V_O containing one H in a-Ga2O3 was studied in r²SCAN (remark: a learned potential made the glass; not checked against measurements; leaves out levels buried in the valence band), where its σ of the occupied KS defect level over sites, charge -1 equals 0.48 eV. AlH2(CH2CHCH2) on the mixed aluminum/nickel-terminated NiAl (110) surface was studied in detailed balance with unit sticking on RPBE//rev-vdW-DF2 (remark: the same calculation in rev-vdW-DF2 missed its lab check on binding energies), where its log10 of the desorption rate constant in s⁻¹ at 200 °C equals 4.7, its log10 of the desorption rate constant in s⁻¹ at 300 °C equals 6.9 and its log10 of the desorption rate constant in s⁻¹ at 400 °C equals 8.4. The etch step (*O)3Si(OH) + H2O(g) + NH3(g) → (*O)2Si(OH)2 + *OH + NH3(g) (H2O breaking the Si-O back bond, with NH3 as the proton's relay) on amorphous SiO2 with 4.1 OH per nm² (at the Si that starts bonded to O at 1.59, O at 1.62, O at 1.64 and O at 1.65 Å, whose 1.62 Å bond breaks, 1.45 nm² cell) was studied in HSE06-D3(BJ)//r2SCAN+rVV10 with a ωB97M-V cluster correction (remark: not checked against measurements; one patch of a glass that a learned potential made; one site of one small amorphous model; the surface is metastable, as it has a lower form), where its E_coads (both molecules before reaction, negative when bound) equals -1.50 eV, its energy of the separated products relative to the separated reactants equals 0.22 eV and its E(adsorbed products) − E(separated reactants) equals -0.54 eV. Within RPBE//rev-vdW-DF2, the reaction MoCp2(NH)* → MoCp(NH)* + (Cp)* on Mo/N-terminated β-Mo2N(001) (remark: the program warned about an electronic state; the barrier may be far too high, as the path may not begin at the reactant's lowest pose) is found to have a reaction barrier measured from the adsorbed reactant of 0.62 eV. Within ωB97M-V//r2SCAN+rVV10, the reaction pyridine → C5H5N(H)* (in which the surface's O-H bond parts, with what it took from the surface in brackets) on amorphous Ta2O5 surface with an OH density of 4.7 nm⁻² (1.27 nm² cell) (remark: not checked against measurements; one patch of a glass that a learned potential made; the product isn't quite the equation's; the slab has a lower form) is found to have an adsorbed-product state energy with respect to the isolated reactants of -1.12 eV. Within HSE06, a molybdenum atom occupying a silicon lattice site in 4H-silicon carbide (on the quasi-cubic site of Si, net spin 0 μB at charge +2 and 1 μB at charge +1) (remark: such barriers missed their lab check, and real ones can be far lower) is found to have a classical h⁺ capture barrier (CCD curve crossing, q_initial = +1) of 0.04 eV and a non-radiative hole-capture barrier by Marcus theory, starting from charge state +1 of 0.03 eV. Within PW6B95-D3(BJ)//ωB97X-D3(BJ), an intermediate of the gas-phase reaction Hf(CH3O)3Cp + cyclo[OSiH2OSiH2] → Hf(OSiH2OSiH2OCH3)(CH3O)2Cp (singlet, with both the old and the new bonds; second reactant: a molecular model of a siloxane ring of two Si; surface modeled: silica) (remark: not checked against measurements) is found to have a ΔH(298 K) relative to separated reactants of -109.8 kJ mol⁻¹. an unsupported (011) nanosheet comprising 8 cationic layers of orthorhombic Pca21-HfO2 (polar axis c, in-plane lattice relaxed, with areas as cut, with 1 × (OH⁻ added on the positive face and H⁺ added on the negative face) per 37 Å² cell) was studied in LDA on r2SCAN+rVV10 geometries (remark: not checked against measurements; rough, as the bare film leaves this phase), where its formation energy per pair of surface charges from the clean film and H2O (negative when energetically favoured) equals 0.095 eV. An O atom (bonded to 1 In and 2 Ga; 3.71 Å from the defect) at an O vacancy holding one H (charge +1; as H on metal; the missing O was bonded to 1 In, 1 Ga and 2 Zn; nearest metals Ga at 1.9 Å, Zn at 2.4 Å, Zn at 2.5 Å, In at 2.8 Å and Ga at 3.3 Å) in amorphous InGaZnO4 (cooled at 270 K/ps) was studied in LAK on r2SCAN geometries (remark: such values missed their lab check; a learned potential made the glass), where its C_Q(¹⁷O) equals 4.95 MHz. Within r2SCAN+rVV10, a gain peak (mostly the symmetric Ge-H stretch of GeH3 bonded to Si) in the infrared difference spectrum (after less before, reacting groups only, field normal to the surface, 20 cm-1 line width) of the step GeH4(g) → GeH3* + H* (at two bonded surface atoms (bare Si and bare Si)) on otherwise H-terminated Si(110) (1.3 nm² cell) (remark: not checked against measurements; this method's intensities are noisy on Si and Ge, and weak ones by twofold or more; the product may have lower forms) is found to have an IR intensity increase ΔI per cell, as one line of the same peak height of 43 km/mol. Au3Zr [Pmmn, #59] (with the a axis shorter than b) was studied in LAK (remark: not checked against measurements), where its spin-summed Fermi surface area equals 22.0 Å⁻², its mean Fermi velocity v_F equals 5.44 ×10⁵ m/s and its Fermi-level DOS per atom equals 0.494 states/(eV atom). the gas-phase reaction Zr(NMe2)3(NEt2) → Zr(NMe2)3 + NEt2 was studied in a collision-limit estimate on ωB97M(2)//PBE0-D3(BJ) (remark: not checked against measurements), where its log₁₀ of the upper-bound high-pressure-limit rate coefficient in s⁻¹ at 200 °C equals -21.3, its log₁₀ of the upper-bound high-pressure-limit rate coefficient in s⁻¹ at 300 °C equals -14.2 and its log₁₀ of the upper-bound high-pressure-limit rate coefficient in s⁻¹ at 400 °C equals -9.1. the reaction CH3CH2OH* + F* → CH3CH2O* + HF* on Mo(110) precovered with 10.7 F per nm² (1.12 nm² cell) was studied in harmonic transition-state theory on RPBE//rev-vdW-DF2 (remark: an adsorbed state may be short-lived; the layer has a lower arrangement that the search missed), where its log10 of the site-normalized backward rate constant in s⁻¹ at unit coverages, 300 °C equals 8.7. Within r²SCAN, an O atom (bonded to 2 In and 1 Zn; 3.90 Å from the defect) at interstitial H (charge -1; as a hydroxyl; nearest metals In at 2.5 Å, Zn at 2.6 Å, In at 2.7 Å, In at 2.9 Å and In at 2.9 Å) in a-In-Zn-O (cation ratio In:Zn = 2:1) (remark: such values missed their lab check; a learned potential made the glass; it may ionize in a larger cell; metals trap two of the electrons, and in HSE06 such forms are almost never as stable as charge +1; includes a lasting rearrangement of the glass) is found to have a C_Q(¹⁷O) of 5.42 MHz and an asymmetry parameter η of the electric field gradient tensor of 0.17. Within HSE06, H_O (one H on an O site) in amorphous In-Ga-Zn oxide with In:Ga:Zn = 5:1:3 (mean over sites) (remark: a learned potential made the glass; not checked against measurements; leaves out levels buried in the valence band, so may be too shallow; some of its traps are shallow in r2SCAN, and may ionise in a larger cell) is found to have an occupied Kohn–Sham defect level relative to the CBM, q = -1 of -0.70 eV. Within PBEsol on HSE06 geometries, an interstitial hydrogen atom adjacent to an aluminum vacancy in alpha-alumina (charge 0, spin 1, about C1 symmetry, nucleus: O with 4 Al at 1.87 to 2.01 Å, 2.5 Å from the atom with the most spin) (remark: the ground state is unsure; the sign means little, as η is near 1) is found to have a C_Q(¹⁷O) of -0.93 MHz.